Computed values

crystal & symmetry & method & remark & crystal density [g/cm^3] & experiment \\
\hline
HfOsP & P-62m & r2SCAN & - & 14.7 & - \\
Y$_6$Sc$_2$Al & P4$_2$/mnm & r2SCAN & - & 4.07 & - \\
SrCaMnRuO$_6$ & P2$_1$ & r²SCAN+U & - & 5.44 & - \\
ZrRuZn$_2$ & Pmmn & r2SCAN & elastically unstable & 8.62 & - \\
CePdGa$_6$ & P4/mmm & r2SCAN & - & 7.37 & - \\
ScNb & P2$_1$/m & r2SCAN & - & 5.54 & - \\
La6AgAl5 & Cmmm & r2SCAN & - & 5.32 & - \\
hcp platinum & P6$_3$/mmc & r2SCAN & - & 21 & Pt (Fm-3m): density = 21.45 g/cm³ (pure) \\
CoPt$_5$ & Cmmm & r2SCAN & - & 19.4 & - \\
V2NiPt9 & P4/mmm & r2SCAN & - & 18.2 & - \\
Ba2NdRuO6 & Fm-3m & r2SCAN & - & 6.62 & - \\
U$_4$Os$_7$Ge$_6$ & Im$\bar{3}$m & r2SCAN & - & 15.5 & - \\
Ta$_2$NbSe$_4$S$_2$ & P3m1 & r²SCAN+rVV10 & - & 6.98 & - \\
Y$_6$Al$_3$S$_{14}$ & P3 & r2SCAN & - & 3.62 & - \\
barium calcium tungstate & C2/m & r2SCAN & - & 6.66 & - \\
Sr$_2$Ge$_3$O$_8$ & C2/m & r2SCAN & - & 5.27 & - \\
La2Rh3CuSn4 & P-4m2 & r2SCAN & - & 8.53 & - \\
Ba5Nb2O10 & Cmc21 & r2SCAN & - & 5.88 & - \\
silver selenide & Cmcm & r2SCAN & - & 8.48 & Ag2Se (orthorhombic, P212121): density = 8.2 g/cm³ \\
IrPtAl2 & P4/mmm & r2SCAN & - & 13.2 & - \\
Mg2Zr4Ti & Cmmm & r2SCAN & - & 4.78 & - \\
Bi2SiO5 & Pnma & r2SCAN & - & 7.59 & - \\
Cu$_6$GaO$_8$Cl & Fm$\bar{3}$m & r2SCAN & - & 5.65 & - \\
Sr$_{11}$Ca & P4/mmm & r2SCAN & - & 2.49 & - \\
RbMgAsO4·6H2O & Pmn21 & r²SCAN+rVV10 & - & 2.46 & - \\
thorium digermanide & Cmcm & r2SCAN & - & 8.86 & density = 8.66 g/cm³ (ZrSi2 type, X-ray) \\
Sc$_2$Rh$_4$GaGe & P4/mmm & r2SCAN & elastically unstable & 9.02 & - \\
Ba$_2$Pt$_3$CuGe$_4$ & P$\bar{4}$m2 & r2SCAN & - & 9.74 & - \\
Ba$_8$InAl$_2$ & Immm & r2SCAN & - & 4.41 & - \\
MgNi$_2$Ge$_2$ & I4/mmm & r2SCAN & - & 6.31 & - \\
BaNiIrP$_2$ & I$\bar{4}$m2 & r2SCAN & elastically unstable & 7.74 & - \\
Ti$_2$AuO & Cmcm & r2SCAN & - & 9.64 & - \\